formula  system  functional  result
H-Si(100) surface (2×1, 1 H on each dimer atom)  etch step (*Si)2(*SiH)Si• + CH3F(g) → (*Si)2(*SiH)SiF + CH3(g) (the dangling bond taking F from CH3F), cell area 1.18 nm²  r2SCAN+rVV10  length of the new Si-F bond in the product 1.62 Å
OH-terminated SiO2(101) (α-cristobalite, single silanols, 4.9 OH nm⁻²)  etch step (*NH)2(*O)SiF + HF(g) + HF(g) → (*NH)2SiF2 + *OH + HF(g) (HF breaking the Si-O back bond, with a second HF as the proton's relay; NH in place of two of the site's O neighbours), cell area 1.63 nm²  r2SCAN+rVV10  length of the new Si-F bond in the product 1.60 Å; length of the new O-H bond in the product 0.96 Å
beta-Si3N4 (0001) surface bearing 6.0 NH2 and 6.0 NH per nm²  etch step (*N)2(*NH)Si(NH2) + HF(g) → (*N)(*NH)SiF(NH2) + *NH (HF breaking the Si-N back bond (to *N)), 1.50 nm² supercell  r2SCAN+rVV10  length of the new Si-F bond in the product 1.61 Å; length of the new N-H bond in the product 1.02 Å